DFT results

Task: estimate the transition-state theory on optB88-vdW//r2SCAN+rVV10 result for the reaction [C2H5O]* + Mo(NtBu)2(NMe2)2 → NMe2* + [C2H5O]Mo(NtBu)2(NMe2) (Mo(NtBu)2(NMe2)2 = bis(tert-butylimido)bis(dimethylamido)molybdenum) at a full inhibitor layer of ethanol (bound by EtOH → C2H5O* + ½ H2; 6.7 per nm²), less one molecule per cell, on clean W(110) surface (surface cell area 1.48 nm², p = 10 Pa) (remark: not checked against measurements; a higher saddle may lie on the way; an inhibitor lifts off the surface, over an unknown barrier; an unconfirmed saddle; the reference layer relaxed to a lower form; the separated products may be too high; with estimated vibrations).
Answer: log10 of the net rate per site in s⁻¹, ignoring competing reactions (150 °C) -33.1, log10 of the net rate per site in s⁻¹, ignoring competing reactions (250 °C) -28.0 and log10 of the net rate per site in s⁻¹, ignoring competing reactions (350 °C) -24.6

Task: estimate the transition-state theory on r2SCAN+rVV10 (no better than guessing on published processes) result for the initial uptake of WF6 after the inhibitor acetylacetone (enol) (100 Pa; a full layer wherever it stays) on bare TiN(100) versus amorphous SiO2 with 4.1 OH per nm² (precursor at 10 Pa) (remark: this method missed its lab check on sticking probabilities; first steps on ideal surfaces, not a film's selectivity; one patch of a glass that a learned potential made; the limits are for a further step that takes 1 s or no time; the slab has a lower form; this approach missed its lab check on selectivity; uptake on TiN(100) may be too high).
Answer: lower limit of log10 of the uptake rate on TiN(100) over that on SiO2 (400 °C) -7.7, lower limit of log10 of the uptake rate on TiN(100) over that on SiO2 (550 °C) -8.5, upper limit of log10 of the uptake rate on TiN(100) over that on SiO2 (400 °C) -5.8 and upper limit of log10 of the uptake rate on TiN(100) over that on SiO2 (550 °C) -4.7

Q: What does r2SCAN+rVV10//rev-vdW-DF2 give for adsorbed AlH(N(CH₃)₂)2 on NiAl(110) (Al/Ni termination) (remark: the same calculation in rev-vdW-DF2 missed its lab check on binding energies)?
A: The harmonic free energy of adsorption at 10 Pa (200 °C) is -1.51 eV, the harmonic free energy of adsorption at 10 Pa (300 °C) is -1.20 eV and the harmonic free energy of adsorption at 10 Pa (400 °C) is -0.89 eV.

Q: What does PBE0-D3(BJ)/SMD//B3LYP-D4 give for Zr–O bond cleavage in Zr(OH)₂F-OZr(OH)₃ (a cluster model of ZrO₂) by HF₂⁻ in aqueous solution (extra explicit waters: 3, etchant: 1 M, path: new group binds to the metal first) (remark: this method missed its lab check; includes the metal's uptake of water; the metal may hold too few waters; forms with a further bridge, which can be much lower, were left out)?
A: The Gibbs energy of the reactant complex relative to the separated reactants (25 °C) is -43.6 kJ/mol, the Gibbs energy of the first transition state relative to the separated reactants (Zr-F forms, 25 °C) is -26.6 kJ/mol, the Gibbs energy of the first intermediate relative to the separated reactants (with the bond whole and a new group other than water on the metal, 25 °C) is -93.5 kJ/mol, the Gibbs energy of the second transition state relative to the separated reactants (Zr-F forms, 25 °C) is -61.7 kJ/mol, the Gibbs energy of the second intermediate relative to the separated reactants (with the bond whole and a new group other than water on the metal, 25 °C) is -126.6 kJ/mol and the Gibbs energy of the third transition state relative to the separated reactants (Zr-O breaks, 25 °C) is -75.3 kJ/mol.